DFT results

Sn3LaBa4O12 (Im-3m), Bi atom occupying a Sn lattice site (Bi_Sn), substitution level 1/6 by AM05 => near-Fermi-level density of states (DOS, window half-width ≈ 0.4 eV) 0.486 states/eV per atom
Al2Fe3Ge (P63/mmc), (10-10) surface plane, d_slab = 4.2 Å by PBEsol => near-Fermi-level density of states (DOS, window half-width ≈ 0.2 eV) 1.083 states/eV per atom, electron spin polarization in an energy window around EF -53.87 %, max. atomic spin moment ms 2.493 μB
Ta2Hf5C7 (P-1), neutral Ta on the Hf site (Ta_Hf) (site 2 of 3), periodic cell with 28 atoms by HSE06 => near-Fermi-level density of states (DOS, window half-width ≈ 0.4 eV) 0.177 states/eV per atom
Ga4CuRh3 (I4/mmm) by MACE-MPA-0 (machine-learned potential) (remark: doubtful: it relaxed to a cell whose proportions differ from the given one's by over 8%) => isotropic shear modulus μ (Hill approximation) 33.32 GPa, Young's modulus (Voigt–Reuss–Hill average) 93.35 GPa, elastic stiffness constant C11 220.3 GPa, elastic stiffness constant C12 112.3 GPa, elastic stiffness constant C13 148.3 GPa, elastic stiffness constant C33 160.2 GPa
BiSc5 (Cmmm), (1 0 0) surface plane, d_slab = 8.9 Å by r2SCAN+SOC => near-Fermi-level density of states (DOS, window half-width ≈ 0.2 eV) 1.627 states/eV per atom
Nb4TiC4 (I4/m) by r2SCAN => near-Fermi-level density of states (DOS, window half-width ≈ 0.2 eV) 0.449 states/eV per atom
Al3FeLa3Si2 (P31m), neutral La monovacancy (V_La), supercell size: 27 atoms, reference: pure elements by HSE06 (remark: doubtful: it includes the strain energy of another functional's geometry) => E_f -0.2 eV
LiC2HO2 (P-1), (110) surface, 8.9 Å film by PBEsol => computed bandgap 2.8 eV
NbSi7C8 (P-4m2), neutral Si monovacancy (V_Si) (site 3 of 3), periodic cell with 64 atoms by HSE06 => near-Fermi-level density of states (DOS, window half-width ≈ 0.4 eV) 0.022 states/eV per atom
Pt2La2Ca (P4/mbm), (1 0 0) surface plane, d_slab = 7.9 Å by r2SCAN => avg. NN distance rNN 2.991 Å, slab thickness between the outermost nuclei 6.814 Å, min. internuclear distance 2.952 Å
Zn3CdS2Se2 (Cm), Cu atom occupying a Cd lattice site (Cu_Cd), substitution level 1/4 by PBEsol => computed max. energy gap near EF 1.171 eV, computed ε(lowest unoccupied) − ε(highest occupied) 0.000 eV
Al3Ga4P7 (R3), As atom occupying a P lattice site (As_P) (site 3 of 3), substitution level 1/21 by LDA (remark: doubtful: it includes the strain energy of another functional's geometry) => ΔE_sub 0.2 eV